Calculated properties

## monoclinic Pb2Sn2HgS5 (space group Cm)
HSE06 results
theoretical smallest direct gap: 1.032 eV

## cubic LiCu3TiTe4 (space group P-43m)
HISS results
theoretical smallest direct gap: 2.243 eV

## Mg5SSe4 (space group I4/mmm), +1.5% biaxial strain in the (001) plane
GW (G0W0@r2SCAN) results
theoretical smallest direct gap: 3.386 eV

## trigonal ZrSnPtS6 (space group P3m1), +0.75% shear strain between [11-20] and [1-100]
HSE06+D3(BJ) results
theoretical smallest direct gap: 1.863 eV
energy relative to the unstrained cell: 0.235 meV/atom
shear stress: 0.500 GPa

## AlGaTe3 (space group P21/m)
r2SCAN+rVV10 results
theoretical smallest direct gap: 0.977 eV

## monoclinic BaPbZnO2Br2 (space group Cm)
HSE06 results
theoretical smallest direct gap: 3.935 eV

## orthorhombic Y2ScInN4 (space group Pmmm)
HSE06 results
theoretical smallest direct gap: 1.768 eV

## YIn2AlN4 (space group Cmmm)
rSCAN results
theoretical smallest direct gap: 0.939 eV

## monoclinic Hg2Zn4TeSSe4 (space group C2)
HSE06 results
theoretical smallest direct gap: 1.278 eV

## orthorhombic lanthanum orthotantalate (space group Cmc21)
r2SCAN results
theoretical smallest direct gap: 3.971 eV

## NbIrCuAl (space group F-43m)
HSE06 results
theoretical smallest direct gap: 1.597 eV

## monoclinic K2CdBr2Cl2 (space group C2/m), -1.5% biaxial strain in the (001) plane
HSE06 results
theoretical smallest direct gap: 4.761 eV
energy relative to the unstrained cell: 1.082 meV/atom
mean in-plane stress, positive in tension: -0.370 GPa